Relaxed structures from a DFT study of Rh(CH2CHCH2)(CO) adsorbed on Si-terminated MnP-type RhSi(011) (axes b < a < c) precovered with 6.3 Cl per nm²

They can include metastable forms and reference structures, such as a clean host or a free molecule. Learned potentials proposed many of the starting structures, and made any amorphous part.

A slab (C4Cl10H5ORh49Si48), relaxed in rev-vdW-DF2 with the first 48 atoms held:
117
Lattice="13.2151 0 0 -5.5688 11.9845 0 0 0 25" pbc="T T F"
Si 12.645 1.027 6
Si 5.431 1.414 6
Si 7.949 4.023 6
Si 0.735 4.41 6
Si 3.253 7.019 6
Si 9.255 7.406 6
Si -1.443 10.016 6
Si 4.559 10.403 6
Rh 10.353 0.718 6.726
Rh 1.421 2.201 6.726
Rh 5.657 3.714 6.726
Rh 9.94 5.197 6.726
Rh 0.961 6.71 6.726
Rh 5.244 8.194 6.726
Rh -3.735 9.707 6.726
Rh 0.548 11.19 6.726
Rh 3.475 0.243 6.992
Rh 7.711 1.756 6.992
Rh -1.221 3.239 6.992
Rh 3.015 4.752 6.992
Rh 7.298 6.235 6.992
Rh -1.681 7.748 6.992
Rh 2.602 9.231 6.992
Rh 6.838 10.744 6.992
Si 3.701 2.543 7.718
Si 9.702 2.93 7.718
Si -0.995 5.539 7.718
Si 5.006 5.926 7.718
Si 7.524 8.535 7.718
Si 0.31 8.922 7.718
Si 2.828 11.531 7.718
Si -4.386 11.918 7.718
Si 0.161 2.173 8.795
Si 6.162 2.559 8.795
Si 8.68 5.169 8.795
Si 1.466 5.556 8.795
Si 3.984 8.165 8.795
Si -3.23 8.552 8.795
Si -0.712 11.161 8.795
Si 5.289 11.548 8.795
Rh 6.848 0.35 9.521
Rh 11.084 1.863 9.521
Rh 2.152 3.346 9.521
Rh 6.388 4.859 9.521
Rh -2.544 6.343 9.521
Rh 1.692 7.856 9.521
Rh 5.975 9.339 9.521
Rh -3.004 10.852 9.521
Rh 4.229 1.395 9.713
Rh 8.441 2.936 9.718
Rh 8.05 7.378 9.739
Rh -0.957 8.921 9.709
Rh 7.563 11.922 9.7
Rh -0.46 4.402 9.781
Rh 3.745 5.927 9.782
Rh 3.352 10.39 9.782
Si 9.105 0.733 10.506
Si 1.93 1.076 10.474
Si 4.41 3.711 10.503
Si 10.473 4.055 10.536
Si -0.274 6.713 10.481
Si 5.758 7.086 10.543
Si 8.266 9.701 10.481
Si 1.058 10.068 10.49
Si 11.682 0.817 11.579
Si 0.931 3.404 11.649
Si 9.466 6.421 11.637
Si 2.275 6.808 11.604
Si 4.79 9.456 11.609
Si 5.636 0.451 11.682
Si 6.968 3.823 11.688
Si -2.485 9.76 11.692
Rh 3.306 0.132 12.153
Rh 7.715 1.589 12.2
Rh -1.702 7.552 12.159
Rh 6.839 10.609 12.155
Rh -1.366 3.121 12.311
Rh 2.955 4.603 12.311
Rh 7.135 6.122 12.268
Rh 2.445 9.105 12.304
Rh 4.99 2.638 12.447
Rh -0.193 10.135 12.41
Rh 0.752 1.166 12.513
Rh 9.229 4.16 12.467
Rh 0.327 5.646 12.525
Rh 8.774 8.621 12.476
Rh 4.114 11.575 12.48
Rh 4.575 7.235 12.578
Si 1.781 11.35 13.241
Si 2.778 2.199 13.32
Si 5.213 4.962 13.293
Si -1.977 5.332 13.294
Si 0.355 7.976 13.322
Si -4.183 10.931 13.298
Si 9.718 2.033 13.523
Si 6.402 8.647 13.514
Rh 11.589 0.751 14.039
Cl 1.686 4.89 14.412
Cl 3.185 8.063 14.433
Cl 7.931 7.109 14.465
H 4.201 10.589 14.79
C -0.678 1.937 15.15
C 6.047 9.461 15.216
C 5.215 10.708 15.199
Cl 8.844 2.797 15.302
Cl 5.462 4.796 15.349
Cl -2.212 5.55 15.346
Cl -3.797 10.751 15.35
Cl 1.561 11.518 15.309
Cl 3.121 2.057 15.364
Cl 0.085 8.199 15.367
H 7.033 9.653 15.669
H 5.522 8.72 15.848
O -0.201 2.632 15.934
C 5.431 11.805 16.021
H 10.162 0.464 16.301
H 6.295 11.81 16.69

A slab (C4Cl10H5ORh49Si48), relaxed in rev-vdW-DF2 with the first 48 atoms held:
117
Lattice="13.2151 0 0 -5.5688 11.9845 0 0 0 25" pbc="T T F"
Si 12.645 1.027 6
Si 5.431 1.414 6
Si 7.949 4.023 6
Si 0.735 4.41 6
Si 3.253 7.019 6
Si 9.255 7.406 6
Si -1.443 10.016 6
Si 4.559 10.403 6
Rh 10.353 0.718 6.726
Rh 1.421 2.201 6.726
Rh 5.657 3.714 6.726
Rh 9.94 5.197 6.726
Rh 0.961 6.71 6.726
Rh 5.244 8.194 6.726
Rh -3.735 9.707 6.726
Rh 0.548 11.19 6.726
Rh 3.475 0.243 6.992
Rh 7.711 1.756 6.992
Rh -1.221 3.239 6.992
Rh 3.015 4.752 6.992
Rh 7.298 6.235 6.992
Rh -1.681 7.748 6.992
Rh 2.602 9.231 6.992
Rh 6.838 10.744 6.992
Si 3.701 2.543 7.718
Si 9.702 2.93 7.718
Si -0.995 5.539 7.718
Si 5.006 5.926 7.718
Si 7.524 8.535 7.718
Si 0.31 8.922 7.718
Si 2.828 11.531 7.718
Si -4.386 11.918 7.718
Si 0.161 2.173 8.795
Si 6.162 2.559 8.795
Si 8.68 5.169 8.795
Si 1.466 5.556 8.795
Si 3.984 8.165 8.795
Si -3.23 8.552 8.795
Si -0.712 11.161 8.795
Si 5.289 11.548 8.795
Rh 6.848 0.35 9.521
Rh 11.084 1.863 9.521
Rh 2.152 3.346 9.521
Rh 6.388 4.859 9.521
Rh -2.544 6.343 9.521
Rh 1.692 7.856 9.521
Rh 5.975 9.339 9.521
Rh -3.004 10.852 9.521
Rh 4.238 1.393 9.726
Rh -0.462 4.39 9.697
Rh 3.748 5.923 9.71
Rh 3.362 10.389 9.709
Rh 7.56 11.919 9.706
Rh 8.44 2.927 9.819
Rh 8.059 7.394 9.798
Rh -0.943 8.928 9.796
Si 9.106 0.709 10.52
Si 1.954 1.071 10.473
Si 4.43 3.699 10.48
Si 10.463 4.081 10.469
Si -0.278 6.71 10.487
Si 5.767 7.063 10.518
Si 8.25 9.718 10.483
Si 1.081 10.077 10.495
Si 5.613 0.451 11.605
Si 9.491 6.42 11.618
Si 11.656 0.803 11.678
Si 0.953 3.42 11.656
Si 6.933 3.807 11.659
Si 2.3 6.798 11.671
Si 4.795 9.429 11.693
Si -2.408 9.853 11.659
Rh -1.377 3.166 12.139
Rh 3.011 4.578 12.15
Rh 2.451 9.147 12.162
Rh 6.858 10.575 12.183
Rh 3.299 0.172 12.269
Rh 7.188 6.113 12.339
Rh -1.716 7.588 12.329
Rh 0.69 1.151 12.397
Rh 0.316 5.606 12.401
Rh 7.624 1.634 12.459
Rh 4.98 2.674 12.543
Rh 9.243 4.168 12.515
Rh 4.549 7.14 12.457
Rh 8.858 8.616 12.493
Rh -0.171 10.125 12.487
Rh 4.116 11.617 12.464
Si 0.607 7.885 13.237
Si 10.012 1.951 13.275
Si 2.653 2.368 13.267
Si 5.107 4.962 13.324
Si -1.876 5.22 13.299
Si 6.551 8.36 13.28
Si -4.211 10.986 13.294
Si 2.069 11 13.59
Rh 5.728 0.341 14.074
C 7.092 1.824 14.411
Cl 8.109 5.222 14.417
Cl -2.903 8.056 14.421
Cl 1.952 2.825 15.193
Cl 10.555 1.708 15.264
Cl 0.964 7.572 15.271
Cl 6.265 8.546 15.324
H -1.626 10.734 15.347
O 7.459 2.381 15.375
Cl -1.67 5.118 15.355
Cl 4.933 5.05 15.396
Cl 3.045 10.633 15.421
Cl -4.261 11.098 15.38
C -0.554 10.812 15.54
H -0.01 9.871 15.613
H 3.767 1.126 15.723
C 4.83 1.172 15.964
C -0.056 11.954 16.214
H 5.21 2.128 16.322
H 0.906 11.936 16.731

A slab (C4Cl10H5ORh49Si48), relaxed in rev-vdW-DF2 with the first 48 atoms held:
117
Lattice="13.2151 0 0 -5.5688 11.9845 0 0 0 25" pbc="T T F"
Si 12.645 1.027 6
Si 5.431 1.414 6
Si 7.949 4.023 6
Si 0.735 4.41 6
Si 3.253 7.019 6
Si 9.255 7.406 6
Si -1.443 10.016 6
Si 4.559 10.403 6
Rh 10.353 0.718 6.726
Rh 1.421 2.201 6.726
Rh 5.657 3.714 6.726
Rh 9.94 5.197 6.726
Rh 0.961 6.71 6.726
Rh 5.244 8.194 6.726
Rh -3.735 9.707 6.726
Rh 0.548 11.19 6.726
Rh 3.475 0.243 6.992
Rh 7.711 1.756 6.992
Rh -1.221 3.239 6.992
Rh 3.015 4.752 6.992
Rh 7.298 6.235 6.992
Rh -1.681 7.748 6.992
Rh 2.602 9.231 6.992
Rh 6.838 10.744 6.992
Si 3.701 2.543 7.718
Si 9.702 2.93 7.718
Si -0.995 5.539 7.718
Si 5.006 5.926 7.718
Si 7.524 8.535 7.718
Si 0.31 8.922 7.718
Si 2.828 11.531 7.718
Si -4.386 11.918 7.718
Si 0.161 2.173 8.795
Si 6.162 2.559 8.795
Si 8.68 5.169 8.795
Si 1.466 5.556 8.795
Si 3.984 8.165 8.795
Si -3.23 8.552 8.795
Si -0.712 11.161 8.795
Si 5.289 11.548 8.795
Rh 6.848 0.35 9.521
Rh 11.084 1.863 9.521
Rh 2.152 3.346 9.521
Rh 6.388 4.859 9.521
Rh -2.544 6.343 9.521
Rh 1.692 7.856 9.521
Rh 5.975 9.339 9.521
Rh -3.004 10.852 9.521
Rh 8.434 2.931 9.726
Rh -0.47 4.392 9.748
Rh 3.748 5.931 9.719
Rh 3.367 10.39 9.712
Rh 7.569 11.931 9.718
Rh 4.223 1.401 9.778
Rh 8.05 7.394 9.803
Rh -0.951 8.927 9.792
Si 9.108 0.718 10.483
Si 1.928 1.085 10.518
Si 4.414 3.726 10.502
Si 10.466 4.068 10.488
Si -0.283 6.715 10.517
Si 5.77 7.059 10.532
Si 8.236 9.716 10.481
Si 1.078 10.078 10.475
Si 5.643 0.438 11.632
Si 11.62 0.786 11.637
Si 0.963 3.462 11.65
Si 6.976 3.789 11.568
Si 9.488 6.446 11.638
Si -2.453 9.815 11.614
Si 2.291 6.822 11.694
Si 4.778 9.433 11.696
Rh 7.66 1.554 12.196
Rh -1.341 3.11 12.221
Rh 3.006 4.582 12.184
Rh 2.453 9.181 12.163
Rh 6.835 10.575 12.176
Rh 3.327 0.133 12.313
Rh -1.738 7.606 12.334
Rh 7.247 6.125 12.435
Rh 0.674 1.172 12.48
Rh 4.975 2.591 12.472
Rh 9.304 4.186 12.479
Rh 0.305 5.642 12.454
Rh 4.558 7.125 12.475
Rh 8.839 8.659 12.529
Rh -0.189 10.147 12.484
Rh 4.14 11.658 12.462
Si 2.69 2.37 13.278
Si -1.925 5.255 13.301
Si 0.577 7.962 13.275
Si 6.512 8.391 13.295
Si 1.88 11.28 13.271
Si 9.702 1.966 13.44
Si -4.309 10.998 13.353
Si 4.921 4.965 13.561
Rh 6.98 3.86 13.922
Cl -0.744 1.997 14.375
Cl -2.928 8.071 14.413
Cl -1.265 11.27 14.41
C 7.714 5.592 14.472
H 6.538 1.478 15.346
C 9.342 2.167 15.327
Cl 2.66 2.457 15.349
Cl 0.883 7.728 15.31
Cl 6.089 8.758 15.292
Cl 2.065 11.096 15.347
Cl -1.779 5.166 15.377
O 8.075 6.199 15.405
Cl -4.391 11.035 15.417
Cl 4.316 5.628 15.458
H 9.277 1.14 15.723
C 6.781 2.493 15.658
C 8.099 2.955 15.696
H 10.222 2.651 15.772
H 6.024 2.995 16.266
H 8.301 3.838 16.308

A slab (C4Cl10H5ORh49Si48), relaxed in rev-vdW-DF2 with the first 48 atoms held:
117
Lattice="13.2151 0 0 -5.5688 11.9845 0 0 0 25" pbc="T T F"
Si 12.645 1.027 6
Si 5.431 1.414 6
Si 7.949 4.023 6
Si 0.735 4.41 6
Si 3.253 7.019 6
Si 9.255 7.406 6
Si -1.443 10.016 6
Si 4.559 10.403 6
Rh 10.353 0.718 6.726
Rh 1.421 2.201 6.726
Rh 5.657 3.714 6.726
Rh 9.94 5.197 6.726
Rh 0.961 6.71 6.726
Rh 5.244 8.194 6.726
Rh -3.735 9.707 6.726
Rh 0.548 11.19 6.726
Rh 3.475 0.243 6.992
Rh 7.711 1.756 6.992
Rh -1.221 3.239 6.992
Rh 3.015 4.752 6.992
Rh 7.298 6.235 6.992
Rh -1.681 7.748 6.992
Rh 2.602 9.231 6.992
Rh 6.838 10.744 6.992
Si 3.701 2.543 7.718
Si 9.702 2.93 7.718
Si -0.995 5.539 7.718
Si 5.006 5.926 7.718
Si 7.524 8.535 7.718
Si 0.31 8.922 7.718
Si 2.828 11.531 7.718
Si -4.386 11.918 7.718
Si 0.161 2.173 8.795
Si 6.162 2.559 8.795
Si 8.68 5.169 8.795
Si 1.466 5.556 8.795
Si 3.984 8.165 8.795
Si -3.23 8.552 8.795
Si -0.712 11.161 8.795
Si 5.289 11.548 8.795
Rh 6.848 0.35 9.521
Rh 11.084 1.863 9.521
Rh 2.152 3.346 9.521
Rh 6.388 4.859 9.521
Rh -2.544 6.343 9.521
Rh 1.692 7.856 9.521
Rh 5.975 9.339 9.521
Rh -3.004 10.852 9.521
Rh 4.237 1.394 9.706
Rh 8.44 2.928 9.708
Rh 3.737 5.925 9.727
Rh 8.058 7.39 9.708
Rh -0.956 8.936 9.715
Rh 3.369 10.394 9.764
Rh 7.567 11.918 9.79
Rh -0.444 4.434 9.853
Si 9.12 0.711 10.478
Si 1.947 1.086 10.474
Si 4.415 3.722 10.482
Si 10.466 4.066 10.507
Si -0.273 6.755 10.484
Si 5.749 7.066 10.489
Si 8.239 9.7 10.504
Si 1.076 10.073 10.517
Si 11.646 0.797 11.608
Si 2.33 6.807 11.633
Si 5.65 0.428 11.685
Si 0.983 3.414 11.664
Si 6.975 3.792 11.679
Si 9.498 6.42 11.682
Si 4.746 9.369 11.651
Si -2.423 9.811 11.672
Rh 7.162 6.143 12.147
Rh 3.305 0.191 12.174
Rh 7.716 1.562 12.157
Rh -1.63 7.565 12.195
Rh -1.361 3.087 12.344
Rh 3.015 4.555 12.274
Rh 2.431 9.159 12.272
Rh 6.782 10.548 12.313
Rh 5.02 2.611 12.409
Rh 9.23 4.136 12.432
Rh 8.855 8.612 12.429
Rh 0.696 1.148 12.5
Rh -0.186 10.186 12.455
Rh 4.155 11.621 12.524
Rh 0.328 5.527 12.563
Rh 4.589 7.135 12.554
Si 9.784 1.96 13.328
Si 2.791 2.276 13.305
Si 5.267 4.904 13.281
Si -2.004 5.331 13.284
Si 6.636 8.209 13.287
Si -4.131 10.942 13.276
Si 1.855 11.328 13.297
Si 0.398 8.097 13.428
Rh 2.173 6.773 14.152
Cl -0.574 1.97 14.399
Cl 5.495 10.799 14.423
C 1.083 5.136 14.465
Cl -0.811 9.008 14.983
Cl 5.754 4.609 15.293
Cl -2.39 5.621 15.308
H 4.814 7.306 15.323
Cl 7.21 8.035 15.299
Cl -3.856 10.811 15.324
Cl 2.974 2.2 15.37
Cl 9.531 2.18 15.375
O 0.827 4.432 15.365
C 3.789 7.642 15.444
H 3.628 8.722 15.403
Cl 1.621 11.507 15.358
C 2.899 6.827 16.184
C 1.568 7.279 16.261
H 1.376 8.351 16.251
H 3.192 5.827 16.515
H 0.785 6.651 16.688

A slab (C4Cl10H5ORh49Si48), relaxed in rev-vdW-DF2 with the first 48 atoms held:
117
Lattice="13.2151 0 0 -5.5688 11.9845 0 0 0 25" pbc="T T F"
Si 12.645 1.027 6
Si 5.431 1.414 6
Si 7.949 4.023 6
Si 0.735 4.41 6
Si 3.253 7.019 6
Si 9.255 7.406 6
Si -1.443 10.016 6
Si 4.559 10.403 6
Rh 10.353 0.718 6.726
Rh 1.421 2.201 6.726
Rh 5.657 3.714 6.726
Rh 9.94 5.197 6.726
Rh 0.961 6.71 6.726
Rh 5.244 8.194 6.726
Rh -3.735 9.707 6.726
Rh 0.548 11.19 6.726
Rh 3.475 0.243 6.992
Rh 7.711 1.756 6.992
Rh -1.221 3.239 6.992
Rh 3.015 4.752 6.992
Rh 7.298 6.235 6.992
Rh -1.681 7.748 6.992
Rh 2.602 9.231 6.992
Rh 6.838 10.744 6.992
Si 3.701 2.543 7.718
Si 9.702 2.93 7.718
Si -0.995 5.539 7.718
Si 5.006 5.926 7.718
Si 7.524 8.535 7.718
Si 0.31 8.922 7.718
Si 2.828 11.531 7.718
Si -4.386 11.918 7.718
Si 0.161 2.173 8.795
Si 6.162 2.559 8.795
Si 8.68 5.169 8.795
Si 1.466 5.556 8.795
Si 3.984 8.165 8.795
Si -3.23 8.552 8.795
Si -0.712 11.161 8.795
Si 5.289 11.548 8.795
Rh 6.848 0.35 9.521
Rh 11.084 1.863 9.521
Rh 2.152 3.346 9.521
Rh 6.388 4.859 9.521
Rh -2.544 6.343 9.521
Rh 1.692 7.856 9.521
Rh 5.975 9.339 9.521
Rh -3.004 10.852 9.521
Rh 4.237 1.394 9.706
Rh 8.44 2.928 9.708
Rh 3.738 5.925 9.727
Rh 8.058 7.39 9.708
Rh -0.955 8.935 9.715
Rh 3.37 10.395 9.764
Rh 7.567 11.919 9.79
Rh -0.444 4.434 9.854
Si 9.12 0.711 10.478
Si 1.947 1.087 10.474
Si 4.415 3.722 10.481
Si 10.466 4.066 10.507
Si -0.273 6.754 10.485
Si 5.749 7.066 10.49
Si 8.238 9.7 10.504
Si 1.076 10.073 10.517
Si 11.646 0.799 11.608
Si 2.329 6.808 11.634
Si 5.65 0.429 11.684
Si 0.983 3.417 11.665
Si 6.975 3.792 11.679
Si 9.497 6.42 11.682
Si 4.747 9.369 11.651
Si -2.424 9.812 11.672
Rh 7.162 6.143 12.149
Rh 3.305 0.192 12.175
Rh 7.716 1.562 12.157
Rh -1.631 7.566 12.195
Rh -1.36 3.089 12.346
Rh 3.016 4.556 12.274
Rh 2.431 9.161 12.272
Rh 6.782 10.549 12.313
Rh 5.02 2.612 12.409
Rh 9.23 4.136 12.433
Rh 8.855 8.613 12.429
Rh 0.696 1.149 12.5
Rh -0.186 10.187 12.453
Rh 4.155 11.621 12.524
Rh 0.327 5.528 12.566
Rh 4.589 7.136 12.555
Si 9.784 1.96 13.328
Si 2.792 2.279 13.305
Si 5.268 4.904 13.282
Si -2.005 5.332 13.285
Si 6.637 8.211 13.288
Si -4.131 10.944 13.276
Si 1.855 11.329 13.296
Si 0.397 8.1 13.427
Rh 2.171 6.778 14.152
Cl -0.57 1.975 14.4
Cl 5.498 10.803 14.422
C 1.076 5.145 14.475
Cl -0.818 9.011 14.977
Cl 5.757 4.603 15.293
Cl -2.394 5.623 15.308
H 4.82 7.272 15.323
Cl 7.211 8.038 15.3
Cl -3.855 10.816 15.324
Cl 2.971 2.207 15.37
Cl 9.533 2.178 15.376
O 0.819 4.448 15.379
C 3.802 7.63 15.438
H 3.664 8.713 15.389
Cl 1.618 11.506 15.358
C 2.895 6.839 16.184
H 1.4 8.39 16.233
C 1.572 7.314 16.253
H 3.171 5.836 16.524
H 0.778 6.704 16.684

A slab (C4Cl10H5ORh49Si48), relaxed in rev-vdW-DF2 with the first 48 atoms held:
117
Lattice="13.2151 0 0 -5.5688 11.9845 0 0 0 25" pbc="T T F"
Si 12.645 1.027 6
Si 5.431 1.414 6
Si 7.949 4.023 6
Si 0.735 4.41 6
Si 3.253 7.019 6
Si 9.255 7.406 6
Si -1.443 10.016 6
Si 4.559 10.403 6
Rh 10.353 0.718 6.726
Rh 1.421 2.201 6.726
Rh 5.657 3.714 6.726
Rh 9.94 5.197 6.726
Rh 0.961 6.71 6.726
Rh 5.244 8.194 6.726
Rh -3.735 9.707 6.726
Rh 0.548 11.19 6.726
Rh 3.475 0.243 6.992
Rh 7.711 1.756 6.992
Rh -1.221 3.239 6.992
Rh 3.015 4.752 6.992
Rh 7.298 6.235 6.992
Rh -1.681 7.748 6.992
Rh 2.602 9.231 6.992
Rh 6.838 10.744 6.992
Si 3.701 2.543 7.718
Si 9.702 2.93 7.718
Si -0.995 5.539 7.718
Si 5.006 5.926 7.718
Si 7.524 8.535 7.718
Si 0.31 8.922 7.718
Si 2.828 11.531 7.718
Si -4.386 11.918 7.718
Si 0.161 2.173 8.795
Si 6.162 2.559 8.795
Si 8.68 5.169 8.795
Si 1.466 5.556 8.795
Si 3.984 8.165 8.795
Si -3.23 8.552 8.795
Si -0.712 11.161 8.795
Si 5.289 11.548 8.795
Rh 6.848 0.35 9.521
Rh 11.084 1.863 9.521
Rh 2.152 3.346 9.521
Rh 6.388 4.859 9.521
Rh -2.544 6.343 9.521
Rh 1.692 7.856 9.521
Rh 5.975 9.339 9.521
Rh -3.004 10.852 9.521
Rh 4.229 1.395 9.713
Rh 8.441 2.936 9.719
Rh 8.05 7.378 9.739
Rh -0.957 8.921 9.709
Rh 7.563 11.922 9.7
Rh -0.46 4.401 9.781
Rh 3.745 5.927 9.782
Rh 3.352 10.39 9.782
Si 9.105 0.733 10.507
Si 1.93 1.075 10.473
Si 4.41 3.711 10.503
Si 10.473 4.055 10.536
Si -0.274 6.713 10.48
Si 5.758 7.086 10.543
Si 8.266 9.701 10.481
Si 1.058 10.068 10.49
Si 11.682 0.817 11.579
Si 0.931 3.403 11.649
Si 9.466 6.421 11.637
Si 2.275 6.808 11.604
Si 4.79 9.456 11.609
Si 5.637 0.451 11.682
Si 6.968 3.823 11.688
Si -2.485 9.759 11.692
Rh 3.307 0.132 12.153
Rh 7.716 1.589 12.201
Rh -1.702 7.552 12.159
Rh 6.839 10.608 12.155
Rh -1.366 3.12 12.311
Rh 2.955 4.603 12.311
Rh 7.135 6.122 12.268
Rh 2.445 9.105 12.304
Rh 4.99 2.638 12.447
Rh -0.193 10.135 12.41
Rh 0.752 1.165 12.512
Rh 9.229 4.16 12.468
Rh 0.327 5.645 12.525
Rh 8.775 8.621 12.476
Rh 4.115 11.575 12.481
Rh 4.575 7.234 12.578
Si 1.782 11.349 13.242
Si 2.778 2.199 13.32
Si 5.213 4.962 13.293
Si -1.976 5.332 13.295
Si 0.355 7.975 13.322
Si -4.183 10.931 13.297
Si 9.72 2.032 13.523
Si 6.403 8.646 13.512
Rh 11.59 0.75 14.039
Cl 1.686 4.89 14.412
Cl 3.185 8.063 14.432
Cl 7.933 7.107 14.465
H 4.203 10.585 14.79
C -0.676 1.936 15.15
C 6.05 9.46 15.215
C 5.217 10.705 15.198
Cl 8.844 2.797 15.302
Cl 5.462 4.797 15.349
Cl -2.21 5.549 15.346
Cl -3.793 10.75 15.349
Cl 1.564 11.518 15.309
Cl 3.122 2.057 15.364
Cl 0.085 8.2 15.367
H 7.037 9.653 15.665
H 5.527 8.717 15.847
O -0.198 2.631 15.933
C 5.432 11.803 16.02
H 10.162 0.46 16.299
H 6.295 11.808 16.691

A slab (Cl10Rh48Si48), relaxed in rev-vdW-DF2 with the first 48 atoms held:
106
Lattice="13.2151 0 0 -5.5688 11.9845 0 0 0 25" pbc="T T F"
Si 12.645 1.027 6
Si 5.431 1.414 6
Si 7.949 4.023 6
Si 0.735 4.41 6
Si 3.253 7.019 6
Si 9.255 7.406 6
Si -1.443 10.016 6
Si 4.559 10.403 6
Rh 10.353 0.718 6.726
Rh 1.421 2.201 6.726
Rh 5.657 3.714 6.726
Rh 9.94 5.197 6.726
Rh 0.961 6.71 6.726
Rh 5.244 8.194 6.726
Rh -3.735 9.707 6.726
Rh 0.548 11.19 6.726
Rh 3.475 0.243 6.992
Rh 7.711 1.756 6.992
Rh -1.221 3.239 6.992
Rh 3.015 4.752 6.992
Rh 7.298 6.235 6.992
Rh -1.681 7.748 6.992
Rh 2.602 9.231 6.992
Rh 6.838 10.744 6.992
Si 3.701 2.543 7.718
Si 9.702 2.93 7.718
Si -0.995 5.539 7.718
Si 5.006 5.926 7.718
Si 7.524 8.535 7.718
Si 0.31 8.922 7.718
Si 2.828 11.531 7.718
Si -4.386 11.918 7.718
Si 0.161 2.173 8.795
Si 6.162 2.559 8.795
Si 8.68 5.169 8.795
Si 1.466 5.556 8.795
Si 3.984 8.165 8.795
Si -3.23 8.552 8.795
Si -0.712 11.161 8.795
Si 5.289 11.548 8.795
Rh 6.848 0.35 9.521
Rh 11.084 1.863 9.521
Rh 2.152 3.346 9.521
Rh 6.388 4.859 9.521
Rh -2.544 6.343 9.521
Rh 1.692 7.856 9.521
Rh 5.975 9.339 9.521
Rh -3.004 10.852 9.521
Rh 4.244 1.399 9.72
Rh 8.444 2.95 9.742
Rh -0.461 4.394 9.708
Rh 3.744 5.934 9.709
Rh 3.371 10.386 9.712
Rh 7.56 11.922 9.71
Rh 8.061 7.398 9.795
Rh -0.96 8.913 9.762
Si 9.103 0.725 10.49
Si 1.954 1.077 10.47
Si 4.415 3.715 10.469
Si 10.457 4.077 10.476
Si -0.28 6.713 10.501
Si 5.769 7.064 10.52
Si 8.248 9.721 10.487
Si 1.083 10.07 10.477
Si 9.489 6.412 11.618
Si 5.669 0.457 11.722
Si 11.646 0.801 11.703
Si 0.949 3.435 11.69
Si 6.952 3.79 11.665
Si 2.289 6.837 11.701
Si 4.802 9.426 11.713
Si -2.415 9.858 11.671
Rh 3.321 0.206 12.217
Rh 7.732 1.595 12.234
Rh -1.385 3.159 12.154
Rh 2.999 4.595 12.155
Rh 2.461 9.186 12.202
Rh 6.871 10.573 12.2
Rh 7.182 6.108 12.333
Rh -1.724 7.598 12.315
Rh 0.694 1.16 12.403
Rh 0.314 5.633 12.429
Rh -0.156 10.146 12.427
Rh 4.131 11.608 12.438
Rh 4.992 2.655 12.453
Rh 9.248 4.169 12.529
Rh 4.548 7.142 12.458
Rh 8.856 8.606 12.492
Si 9.936 1.944 13.291
Si 2.694 2.342 13.259
Si 5.106 4.938 13.308
Si -1.882 5.217 13.316
Si 0.57 7.956 13.255
Si 6.557 8.352 13.29
Si -4.181 10.994 13.283
Si 1.847 11.325 13.277
Cl 8.034 5.112 14.427
Cl -2.958 7.965 14.403
Cl 10.287 1.69 15.316
Cl 2.343 2.587 15.285
Cl 0.856 7.83 15.301
Cl 6.247 8.573 15.324
Cl -4.088 11.049 15.348
Cl 1.568 11.52 15.322
Cl -1.619 5.089 15.364
Cl 4.902 5.068 15.366
